First-principles data

[r2SCAN] RbK₆NaO (space group P1): Drude plasma frequency = 2.76 eV, square root of the mean-square Fermi velocity = 5.52 ×10⁵ m/s, product of resistivity and mean free path = 36.5 ×10⁻¹⁶ Ω m², smallest principal plasma frequency = 2.65 eV, largest principal value of ωp = 2.84 eV, ρλ along the most favorable axis = 34.7 ×10⁻¹⁶ Ω m²
[r²SCAN+rVV10] FrI2F (space group P4/mmm): distance to the convex hull = 22 meV atom⁻¹, density = 5.34 g cm⁻³, formation energy E_f calculated with spin–orbit coupling (SOC) = -1.438 eV/atom
[r2SCAN] SrPdInGa (space group R3m): Drude plasma frequency = 5.23 eV, square root of the mean-square Fermi velocity = 6.90 ×10⁵ m/s, product of resistivity and mean free path = 13.4 ×10⁻¹⁶ Ω m², smallest principal plasma frequency = 3.99 eV, largest principal value of ωp = 5.75 eV, ρλ along the most favorable axis = 11.9 ×10⁻¹⁶ Ω m²
[r2SCAN] Zr₄C₂SbTe (space group P6̄m2): EFG tensor eigenvalue Vzz for Te = 10.7 ×10²¹ V/m², EFG asymmetry parameter η at the Te site = 0.00
[r2SCAN] La₃Ir₈In (space group R3m): ε2 at 3 eV excluding the intraband (Drude) term = 14, ε2 at 5 eV excluding the intraband (Drude) term = 10
[r²SCAN+rVV10] C₂H₄CdIN₅ (space group P2₁/c): distance to the convex hull = 71 meV atom⁻¹, cohesive energy (E_coh) = 4.18 eV/atom, density = 3.21 g cm⁻³, formation energy E_f calculated with spin–orbit coupling (SOC) = -0.211 eV/atom
[r²SCAN+rVV10] TaMo₃Se₂S₆ (space group Pmm2): spectral extent of optical hyperbolicity = 0.11 eV, mean interband ε″ (800–2500 nm) = 3.5
[r²SCAN+rVV10] Gd₇RuI₁₂ (space group R3̄): distance to the convex hull = 0.0 meV atom⁻¹, cohesive energy (E_coh) = 4.13 eV/atom, density = 6.13 g cm⁻³, formation energy E_f calculated with spin–orbit coupling (SOC) = -1.404 eV/atom
[r2SCAN] MgPt₂RhO₆ (space group Cmmm): spectral extent of optical hyperbolicity = 0.94 eV, mean interband ε″ (800–2500 nm) = 2.0
[r2SCAN] Pd₂RhGe (space group Fmmm): volume-normalised absorption cross-section of a small spherical particle in water over 400–700 nm = 13 μm²/μm³, volume-normalised absorption cross-section of a small spherical particle in water over 700–1350 nm = 3.9 μm²/μm³
[r²SCAN+rVV10] Ba₆AsTe₂Br₃ (space group C2/m): EFG tensor eigenvalue Vzz for As = 2.20 ×10²¹ V/m², EFG asymmetry parameter η at the As site = 0.09, modulus of the arsenic nuclear quadrupole coupling e²Qq/h = 16.6 MHz, highest As NQR frequency = 8.29 MHz, EFG tensor eigenvalue Vzz for Te = 3.81 ×10²¹ V/m², EFG asymmetry parameter η at the Te site = 0.00
[r2SCAN] Sn₄(PO₄)₃ (space group R3c): density = 3.87 g cm⁻³
[r2SCAN] MgAg₄ (space group Immm): E_form = -0.08 eV/atom
[r2SCAN] Y₃BiS₂ (space group P3̄m1): centroid of the occupied S 3p PDOS (EF = 0) = -5.52 eV
[r2SCAN] LaNiRhB2C (space group I-4m2) (remark: metallic, and in good metals electrons carry most of the heat): K/μ = 2.45, P-wave velocity VP = 6.22 km/s, transverse acoustic velocity = 3.20 km/s, Debye velocity = 3.58 km/s, Debye temperature (ΘD) = 462 K, amorphous limit of the lattice thermal conductivity = 1.3 W/(m·K)
[r2SCAN] HfTiCAs (space group P-3m1): hafnium 5d density of states at the Fermi energy per eV per hafnium atom = 0.69, titanium 3d density of states at the Fermi energy per eV per titanium atom = 1.18, carbon 2p density of states at the Fermi energy per eV per carbon atom = 0.11, arsenic 4s density of states at the Fermi energy per eV per arsenic atom = 0.011, arsenic 4p density of states at the Fermi energy per eV per arsenic atom = 0.33
[r2SCAN] CeRhSi (space group Pnma): per-atom electron population of the occupied Ce(5d) states = 2.4, occupied Ce 5d band centre relative to the VBM = -2.68 eV, per-atom electron population of the occupied Ce(4f) states = 1.1, occupied Ce 4f band centre relative to the VBM = -0.52 eV, per-atom electron population of the occupied Rh(4d) states = 8.3, occupied Rh 4d band centre relative to the VBM = -3.11 eV
[r²SCAN+U+rVV10] NiRe₂O₈ (space group C2/m): me* = 4.10 m0
[r2SCAN] X1-Nd₂SiO₅: average Bader volume of Nd = 16.3 Å3, average Bader volume of Si = 2.8 Å3, average Bader volume of O = 15.0 Å3
[r2SCAN] Mg₁₂Ag₆Al (space group R3̄): minimum magnesium–silver bond distance d_min = 2.90 Å, minimum magnesium–aluminum bond distance d_min = 3.05 Å
[r2SCAN] CoMnS₄ (space group P2₁/c): local magnetic moment on Co = 1.11 Bohr magnetons, local magnetic moment on Mn = -1.21 Bohr magnetons
[r²SCAN+rVV10] KBiCuBr6 (space group C2): hole effective mass along b = 6.6 m0, hole effective mass along a direction 3° from [101̄] = 7.0 m0, [101] hole mass = 9.8 m0
[r²SCAN+rVV10] Ca₂InSbAs (space group P2₁/m): elastic modulus c46 = 1.5 GPa
[r2SCAN] TaNi2B2 (space group Cmc21): volume-normalised absorption cross-section of a small spherical particle in water over 400–700 nm = 14 μm²/μm³, volume-normalised absorption cross-section of a small spherical particle in water over 700–1350 nm = 4.4 μm²/μm³